First-principles data

SevenNet-l3i5 (machine-learned potential) predicts that Sr3Pt [P6322] has a cell volume per atom of 42.6 Å³ per atom.

vdW-DF-cx predicts that the (11-20) surface of TaNbN2 [P-6m2] (7.3 Å film) (remark: doubtful: it includes the strain energy of another functional's geometry) has a γ_surf of 3.62 J/m².